Simulation summary

KTlTcBr6 (P-31c)
functional: r2SCAN+rVV10
electric field gradient V_zz at K: 1.13 ×10²¹ V/m²
EFG asymmetry parameter η at the K site: 0.00
K quadrupolar coupling constant C_Q (absolute value): 1.65 MHz
highest nuclear quadrupole resonance frequency of potassium: 0.824 MHz
electric field gradient V_zz at Tl: 4.58 ×10²¹ V/m²
EFG asymmetry parameter η at the Tl site: 0.00

Ba2RhCu (P6_3/mmc)
functional: r2SCAN+rVV10
electric field gradient V_zz at Cu: 5.48 ×10²¹ V/m²
EFG asymmetry parameter η at the Cu site: 0.00
Cu quadrupolar coupling constant C_Q (absolute value): 29.1 MHz
highest nuclear quadrupole resonance frequency of copper: 14.6 MHz

Sr2MgPd4Sn3 (P-4m2)
functional: r²SCAN
electric field gradient V_zz at Sr: 1.01 ×10²¹ V/m²
EFG asymmetry parameter η at the Sr site: 0.73
Sr quadrupolar coupling constant C_Q (absolute value): 7.43 MHz
highest nuclear quadrupole resonance frequency of strontium: 1.18 MHz
electric field gradient V_zz at Mg: 1.03 ×10²¹ V/m²
EFG asymmetry parameter η at the Mg site: 0.00

WNiRh2 (I4/mmm)
functional: r²SCAN
electric field gradient V_zz at Rh: 1.44 ×10²¹ V/m²
EFG asymmetry parameter η at the Rh site: 0.00